Calculated properties

We ran DD-PBE0 on HSE06 geometries on a C interstitial complexed with interstitial H in cubic diamond (C) (charge 0, spin 1/2, about Cs symmetry, nucleus: C with 4 C at 1.49 to 1.56 Å, 2.21 Å from the atom with the most spin, mean of 2 alike) and found that its ¹³C isotropic hyperfine parameter a_iso is 36.8 MHz, its b(¹³C) (where A∥ = a + 2b) is 3.35 MHz and its integrated spin magnetization in the atom's Voronoi volume is 0.029 electrons.
We ran r²SCAN on HSE06 geometries on B on C's site next to interstitial H in 4H-SiC (P63mc) (4H polytype, charge -1, spin 1/2, on the quasi-cubic site of C, about Cs symmetry, nucleus: C with 4 Si at 1.87 to 1.89 Å, 3.4 Å from the atom with the most spin, mean of 2 alike) (remark: this charge is never the stable one; in a test radical the isotropic part was over 25% off the all-electron value) and found that its ¹³C isotropic hyperfine parameter a_iso is 34.5 MHz and its b(¹³C) (where A∥ = a + 2b) is 0.38 MHz.